With rev-vdW-DF2, we obtain for SiCl3CH3/C49-TiSi2(021) (Si-terminated, a < c < b) (remark: this method missed its lab check on binding energies) an adsorption free energy in the harmonic approximation at 200 °C and 10 Pa of 0.82 eV, an adsorption free energy in the harmonic approximation at 300 °C and 10 Pa of 1.06 eV and an adsorption free energy in the harmonic approximation at 400 °C and 10 Pa of 1.29 eV.
With r²SCAN, we obtain for a free-standing 0.64 nm diameter [0001] nanowire of Ru [#194] (10-atom repeat unit) (remark: magnetic here, unlike the bulk, perhaps spuriously) a largest atomic moment, m_max of 1.87 Bohr magnetons, a minimum local magnetic moment (negative if antiparallel to the largest) of -1.29 Bohr magnetons and a net total of the atom-resolved magnetic moments (10-atom cell) of 3.04 Bohr magnetons.
Calculations on gaseous IrI(CO)2⁺ (doublet, cation of: dicarbonyliodoiridium) with ωB97X-D3(BJ) yield an internuclear separation R(Ir–I) of 2.464 Å, a shortest central atom–ligand distance d(Ir–C) of 1.834 Å, a longest center-to-ligand Ir–C distance of 1.953 Å, a C–Ir–C angle of 90 °, a smallest C–Ir–I valence angle of 100 ° and a maximum C–Ir–I valence angle of 152 °.
With optB88-vdW//rev-vdW-DF2, we obtain for CH3O(ads) on Si-terminated MoSi2(112), tetragonal phase (remark: the same calculation in rev-vdW-DF2 missed its lab check) a formation energy referenced to gas-phase CH4, H2O and H2 of -0.44 eV.